Simulation summary

| Crystal | Case | Functional | Remark | Result |
|---|---|---|---|---|
| amorphous HfO2 with 6.7 OH per nm² | reaction O-H* + GaMe3 → O-GaMe2* + CH4 (GaMe3 = trimethylgallium) at a full inhibitor layer of (dimethylamino)trimethylsilane (bound by SiMe3(NMe2) + H* → SiC3H9* + C2H7N; 2.5 per nm²), less one molecule per cell,, 1.19 nm² cell, gas at 10 Pa | transition-state theory on ωB97M-V//r²SCAN+rVV10 | not checked against measurements; one patch of a glass that a learned potential made; with estimated vibrations | log10 of the net rate per site in s⁻¹ at 150 °C, ignoring competing reactions 4.3; log10 of the net rate per site in s⁻¹ at 250 °C, ignoring competing reactions 3.5; log10 of the net rate per site in s⁻¹ at 350 °C, ignoring competing reactions 2.6 |
| methylated a-SiO₂ representing SiOCH, with surface densities of 2.8 nm⁻² for Si-CH₃ and 1.4 nm⁻² for OH | reaction O-[C3H9Si]* + Ir(MeCp)(chd) → O-Ir(chd)* + [C3H9Si]MeCp (Ir(MeCp)(chd) = (1,3-cyclohexadiene)(methylcyclopentadienyl)iridium) at a full inhibitor layer of (dimethylamino)trimethylsilane (bound by SiMe3(NMe2) + H* → SiC3H9* + C2H7N; 0.7 per nm²), in-plane cell area 1.45 nm², pressure of the gas 10 Pa | transition-state theory on r²SCAN+rVV10 | not checked against measurements; a higher saddle may lie on the way; one patch of a glass that a learned potential made; the slab may have a lower form; with estimated vibrations | log10 of the first-order pre-exponential factor for reaction of the adsorbed species in s⁻¹ at 250 °C 13.2; log10(k/s⁻¹) from the adsorbed state at 250 °C -18.9 |